When the dilute limit of P doping in epsilon1-copper germanide is calculated with r²SCAN (remark: it replaces Ge; with a chemical potential of 0.0 eV for the replaced atom), the heat of solution from its element is 0.10 eV.
We ran r²SCAN+rVV10 with HSE06 band edges on a P interstitial in P2Sr2Zn in Ibam, No. 72 and found that its zero phonon line (hole capture at charge 0) is 0.78 eV, its relaxation energy (hole capture at charge 0) is 0.71 eV, its mean phonon energy (hole capture at charge 0) is 26 meV, its lower bound on the Huang Rhys factor (hole capture at charge 0) is 27.3 and its classical barrier to nonradiative capture (hole capture at charge 0) is 0.00 eV.
When a (001) slab of AsBePSn in I2_12_12_1, No. 24 (terminated by half a plane of As, with BeSn beneath, from the bulk band edges) is calculated with HSE, the ionization potential is 5.44 eV.
We ran HSE on a N substitutional on O in double perovskite Ba2MoO6Zn and found that its transition level above valence band (+3/+2) is 1.42 eV and its transition level below conduction band (+3/+2) is 2.21 eV.
We ran r²SCAN with HSE06 band edges on a Fe substitutional on Zn in AlPSeZn in R3m, No. 160 (in the growth that favours it most) (remark: further charges may be stable) and found that its formation energy with Fermi level in mid gap is 0.95 eV.
When a Mn substitutional on Mg in GeMg2N4Si in Pmn2_1, No. 31 is calculated with HSE, the transition level above valence band (+2/+1) is 0.10 eV, the transition level below conduction band (+2/+1) is 3.87 eV, the transition level above valence band (+1/0) is 0.91 eV and the transition level below conduction band (+1/0) is 3.06 eV.
When a (010) slab of Be2Te3Zn in Cc, No. 9 (ZnBeTe-terminated, with Te beneath) is calculated with r²SCAN, the empty surface states below conduction bottom is 0.24 eV and the tensile surface stress averaged over directions is 0.2 N/m.
When a (110) slab of C8H9CoNO6 in P-1, No. 2 (terminated by H (out of HON), with 2 H (out of 3 H), H (out of 3 H), ON (out of HON) and 2 H beneath, from the bulk band edges) is calculated with HSE, the ionization potential is 5.87 eV.
When a Cl substitutional on O in Al5Bi3O12 in Ia-3d, No. 230 is calculated with HSE (remark: further charges may be stable), the transition level above valence band (+1/-1) is 3.50 eV and the transition level below conduction band (+1/-1) is 0.86 eV.
We ran r²SCAN+rVV10 with HSE06 band edges on a F vacancy defect in F8Ge3 in P2_1/c, No. 14 (site 4e at 0.33 0.19 0.04) and found that its transition level above valence band (+1/-1) is 2.79 eV and its transition level below conduction band (+1/-1) is 3.09 eV.
We ran r²SCAN with HSE06 band edges on an Al-on-Cu antisite in AgAl2CuO4 in P-6m2, No. 187 (remark: further charges may be stable) and found that its zero phonon line (electron capture at charge +2) is 1.26 eV, its relaxation energy (electron capture at charge +2) is 0.28 eV, its mean phonon energy (electron capture at charge +2) is 79 meV, its lower bound on the Huang Rhys factor (electron capture at charge +2) is 3.6, its classical barrier to nonradiative capture (electron capture at charge +2) is 0.84 eV and its emission peak if radiative (electron capture at charge +2) is 0.97 eV.
When a (221) slab of Pd3Zn5 in Cmmm, No. 65 (PdZn-terminated, with PdZn3 beneath) is calculated with r²SCAN, the work function is 4.69 eV.
When the (310) surface of Na2AuBi in Cmcm (ending in Na over Bi, Na and 2 Au) is calculated with r²SCAN+rVV10, the tensile surface stress averaged over directions is 0.4 N/m.
When Se on Te's site in In2Te2Se in Cc (site 4a at 0.15 0.28 0.9, in the growth that favours it most) is calculated with r²SCAN+rVV10 with HSE06 band edges, the formation energy with Fermi level in mid gap is 0.04 eV.
We ran r²SCAN on a random alloy of Ti5Ge2.25Ga0.75 in P63/mcm and found that its formation energy is -0.69 eV/atom.
We ran r²SCAN on the (111) surface of CuVO3 in Im-3 (ending in Cu2O4 (out of Cu4O6) over 3 O) and found that its work function is 5.65 eV.
When a S vacancy defect in K3O3SV in P2_1/m, No. 11 (in the growth that favours it most) is calculated with r²SCAN with HSE06 band edges (remark: further charges may be stable), the formation energy with Fermi level at valence band top (charge +2) is -1.14 eV, the formation energy with Fermi level at valence band top (charge +1) is -1.25 eV and the formation energy with Fermi level at valence band top (charge 0) is 1.25 eV.
We ran r²SCAN on scheelite-type scandium vanadate in I4_1/a, No. 88 and found that its energy above hull is 24 meV/atom, its cohesive energy is 6.46 eV/atom and its density is 4.25 g/cm³. When ScVO4 (I41/amd) is measured, the density is 3600 kg/m³.
When interstitial Be in ZnBeTe2 in Pmn21 is calculated with r²SCAN+rVV10 with HSE06 band edges, the transition level above valence band (+2/+1) is 1.30 eV, the transition level below conduction band (+2/+1) is 1.33 eV, the transition level above valence band (+1/0) is 1.41 eV, the transition level below conduction band (+1/0) is 1.21 eV, the transition level above valence band (0/-1) is 2.08 eV and the transition level below conduction band (0/-1) is 0.55 eV.
When a P substitutional on Te paired with a P substitutional on Te in cadmium telluride (CdTe) is calculated with r²SCAN, the metastable transition level above valence band (-1/-2) is 0.29 eV.
We ran r²SCAN+rVV10 with HSE06 band edges on a B vacancy defect in B2BaSe4 in Cc, No. 9 (site 4a at 0.31 0.14 0.59, in the growth that favours it most) and found that its formation energy with Fermi level at valence band top (charge +1) is 0.25 eV, its formation energy with Fermi level at valence band top (charge -1) is 2.19 eV, its formation energy with Fermi level at valence band top (charge -2) is 4.08 eV and its formation energy with Fermi level at valence band top (charge -3) is 6.51 eV.
When a (01-12) slab of GeNiO3 in R-3, No. 148 (O-terminated, with O and NiGe beneath) is calculated with r²SCAN+U, the filled surface states above valence top is 0.32 eV, the empty surface states below conduction bottom is 0.27 eV and the tensile surface stress averaged over directions is 0.8 N/m.
When a (001) slab of Hg2P4SiSn in I-4, No. 82 (terminated by half a plane of P, with HgSi beneath and, on the other side, terminated by half a plane of P, with HgSn beneath) is calculated with r²SCAN, the mean surface energy is 0.76 J/m² and the mean tensile surface stress averaged over directions is 1.2 N/m.
We ran r²SCAN on a neutral Ca vacancy defect in triclinic CaO5Si2 (site 2i at 0.11 0.53 0.21, Ca-rich) and found that its unrelaxed formation energy is 11.25 eV and its change of net moment is 2 μB.